| Compound | Space group | Case | Theory | Remark | Energy of formation [eV] |
|---|---|---|---|---|---|
| F6 Li1 Sr1 Zn1 | P312 | neutral Li self-interstitial (Li_{i}), 27 atoms per supercell, pure elements as reference | rev-vdW-DF2 | doubtful: it includes the strain energy of another functional's geometry | -6.0 |
| C4 Nb1 Zr3 | Cmmm | neutral C vacancy (V_{C}) (next to 1 Nb and 5 Zr), 32 atoms per supercell, pure elements as reference | r2SCAN+SOC | - | 1.2 |
| Li2MoOF5 | Cm | neutral F vacancy (site 2 of 3), 27-atom cell, from the pure elements | DFT (LDA) | doubtful: it includes the strain energy of another functional's geometry | 5.7 |
| Ag6 Sr1 Zn6 | C2/m | neutral Ag vacancy (V_{Ag}) (site 1 of 3), 26 atoms per supercell, pure elements as reference | DFT-PBEsol | - | 0.9 |
| C2 In1 S1 Zr4 | P-6m2 | neutral Zr-on-In antisite (Zr_{In}), 32 atoms per supercell, pure elements as reference | hybrid DFT (HSE06) | doubtful: it includes the strain energy of another functional's geometry | 1.9 |
| VNiGa | P63/mmc | neutral V-on-Ga antisite, 36-atom cell, from the pure elements | r2SCAN+rVV10 | doubtful | -0.7 |
| Ni4 Pd1 Pt1 | F-43m | neutral Ni vacancy (V_{Ni}), 24 atoms per supercell, pure elements as reference | DFT (r2SCAN) | - | 0.4 |
| Sn3Ge5SeTe7 | P1 | neutral Te interstitial, 32-atom cell, from the pure elements | MACE-MPA-0 (machine-learned potential) | - | 1.7 |
| Cu1 Ga1 Pt2 | I4/mmm | neutral Cu vacancy (V_{Cu}), 32 atoms per supercell, pure elements as reference | PET-MAD-S 1.6 (machine-learned potential) | - | 0.7 |
| Al5 As5 In1 Sb1 | Cm | neutral Al vacancy (V_{Al}) (site 4 of 5), 36 atoms per supercell, pure elements as reference | DFT (r2SCAN) | doubtful | 3.5 |
| LaPtAs | P63/mmc | neutral Pt vacancy, 24-atom cell, from the pure elements | r2SCAN+SOC | doubtful: it includes the strain energy of another functional's geometry | 1.1 |
| Ir3 Ru3 W2 | P-6m2 | neutral Ir vacancy (V_{Ir}), 24 atoms per supercell, pure elements as reference | mBEEF | doubtful: it includes the strain energy of another functional's geometry | 4.0 |
| Mg2 Pb5 Se7 | P-1 | neutral Se vacancy (V_{Se}) (site 1 of 4), 28 atoms per supercell, pure elements as reference | PET-OMat-S (machine-learned potential) | - | 2.3 |
| Br4 Hg1 Pb2 | C2/m | neutral Br-on-Hg antisite (Br_{Hg}), 35 atoms per supercell, pure elements as reference | hybrid DFT (HSE06) | doubtful: it includes the strain energy of another functional's geometry | 0.6 |
| Ba2 F2 Fe2 O1 Se2 | I4/mmm | neutral F vacancy (V_{F}), 36 atoms per supercell, pure elements as reference | optPBE-vdW | doubtful: it includes the strain energy of another functional's geometry | 5.2 |
| As1 Bi3 Ga4 | P-43m | neutral As vacancy (V_{As}), 32 atoms per supercell, pure elements as reference | DFT-PBEsol | - | 2.1 |
| Au1 Mg2 Rh1 | Fm-3m | neutral Au vacancy (V_{Au}), 32 atoms per supercell, pure elements as reference | DFT-PBEsol | - | 1.5 |
| Al3 Co1 Mg2 | P63/mmc | neutral Al vacancy (V_{Al}), 36 atoms per supercell, pure elements as reference | DFT (LDA) | doubtful: it includes the strain energy of another functional's geometry | 1.3 |
| ordered Mg0.125Cd0.25Zn0.625O | Pm | neutral Cd vacancy (V_{Cd}) (site 1 of 2), 32 atoms per supercell, pure elements as reference | r2SCAN+D3(BJ) | doubtful: it includes the strain energy of another functional's geometry | 5.1 |
| Co1 F5 Mg1 | C2/c | neutral F vacancy (V_{F}) (site 3 of 3), 28 atoms per supercell, pure elements as reference | DFT-PBEsol | not the ground state | 2.4 |
| Au1 In4 Pd15 | P4/mmm | neutral Pd vacancy (V_{Pd}) (site 5 of 6), 40 atoms per supercell, pure elements as reference | DFT (r2SCAN) | - | 1.0 |
| Au1 Pd2 Rh1 Sc4 | R-3m | neutral Rh vacancy (V_{Rh}), 32 atoms per supercell, pure elements as reference | DFT (r2SCAN) | - | 2.5 |
| Zr4NbC5 | R-3m | neutral C vacancy (site 2 of 3), 30-atom cell, from the pure elements | optB88-vdW | doubtful: it includes the strain energy of another functional's geometry | 1.3 |
| Ag1 Au12 In3 | Amm2 | neutral In vacancy (V_{In}) (site 2 of 2), 32 atoms per supercell, pure elements as reference | r2SCAN+SOC | doubtful: it includes the strain energy of another functional's geometry | 1.2 |